Simulation summary

| Formula | Space group | Case | Method | Remark | Surface energy [J/m2] |
|---|---|---|---|---|---|
| trigonal CuZnTi4N3 | P3m1 | (0001) facet | r2SCAN | - | 1.37 |
| Cu6Ge | R-3m | (10-11) surface | r2SCAN | - | 1.47 |
| Ba4Ti4Ge5O22 | C2/m | (20-1) surface | r2SCAN | - | 0.90 |
| triclinic Li11InMo6O24 | P1 | (1 -1 0) facet | r2SCAN | - | 0.41 |
| monoclinic Be2B2PN5 | C2 | (2 0 -1) facet | r2SCAN | - | 2.46 |
| tetragonal W2Tc3 | P4_2/mnm | (2 1 1) facet | r2SCAN | - | 3.31 |
| orthorhombic Sr23HgZr4O32 | Amm2 | (1 0 0) facet | r2SCAN | - | 0.65 |
| pyrochlore Y2Ti2O7 | Fd-3m | (3 3 1) facet | r2SCAN | - | 1.30 |
| Ba3SrAg8Si4S16 | P-42m | (100) surface | r2SCAN+rVV10 | - | 0.51 |
| monoclinic Cu2HgSnTeSe3 | Cm | (0 0 1) facet | r2SCAN+rVV10 | - | 0.41 |
| tetragonal B4AsP3 | I-42m | (1 0 3) facet | r2SCAN | - | 2.11 |
| Zn5In4As4Te5 | Cmc21 | (100) surface | r2SCAN+rVV10 | - | 0.50 |
| tetragonal CuIn2AsSe2 | I-4m2 | (0 0 1) facet | r2SCAN+rVV10 | - | 0.37 |
| monoclinic Zr3InC2Bi | P2/m | (0 0 1) facet | r2SCAN | - | 0.34 |
| monoclinic ordered Sc0.25Al0.75N | Cm | (1 0 -1) facet | r2SCAN+rVV10 | - | 2.13 |
| orthorhombic Cu3VSe4 | Fmm2 | (0 1 2) facet | r2SCAN | may be polar | 0.47 |